DFT results

According to HSE06 at r2SCAN's lattice, a vacancy on the Si sublattice paired with a F-on-C substitution in 4H-SiC (0 charge state in 4H, slightly distorted from Cs to C1 symmetry) has a mean F–Si distance (defect F to 2 Si neighbours) of 1.913 Å.